Q: What does non-spin-polarized r2SCAN+rVV10//rev-vdW-DF2 in VASP give for splitting of Al(CH$_{3}$)F$_{2}$* into Al(CH$_{3}$)F* and F* on the IrAl(110) facet (remark: the same calculation in rev-vdW-DF2 missed its lab check; these minima needn't be the lowest)?
A: The E$_{a}$,fwd (from the adjacent pre-TS minimum) is 0.793 eV and the transition-state energy relative to the local minimum just after it on the reaction path is 0.030 eV.

Task: estimate the non-spin-polarized r2SCAN+rVV10//rev-vdW-DF2 result for the reaction Me-amd* → CH3CNCH3* + CH3N* on RuAl(100) (Me-amd: N,N'-dimethylacetamidinate) (remark: the same calculation in rev-vdW-DF2 missed its lab check; these minima needn't be the lowest).
Answer: E$_{a}$,fwd (from the adjacent pre-TS minimum) 0.183 eV and transition-state energy relative to the local minimum just after it on the reaction path 0.531 eV

Task: estimate the non-spin-polarized r2SCAN+rVV10//rev-vdW-DF2 in VASP result for the reaction COH* → OH* + C* on IrSi(011) (remark: the same calculation in rev-vdW-DF2 missed its lab check; these minima needn't be the lowest).
Answer: E$_{a}$,fwd (from the adjacent pre-TS minimum) 1.034 eV and transition-state energy relative to the local minimum just after it on the reaction path 1.148 eV

Task: estimate the non-spin-polarized r2SCAN+rVV10//rev-vdW-DF2 result for the reaction SiF4* → SiF3* + F* on CsCl-type RuSi(110) (remark: the same calculation in rev-vdW-DF2 missed its lab check; these minima needn't be the lowest).
Answer: E$_{a}$,fwd (from the adjacent pre-TS minimum) 0.043 eV and transition-state energy relative to the local minimum just after it on the reaction path 0.165 eV